1. orthorhombic InAl2NP2 (No. 44), neutral V(P) center, vs. pure elements, 30 atoms/cell: GGA-PBEsol ΔEf 3.33 eV
2. triclinic zirconium titanium vanadium nitride ZrTi4VN6 (No. 1), neutral vanadium-on-titanium antisite (site 2 of 4), vs. pure elements, 36 atoms/cell: mBEEF (remark: doubtful: it includes the strain energy of another functional's geometry) ΔEf 1.54 eV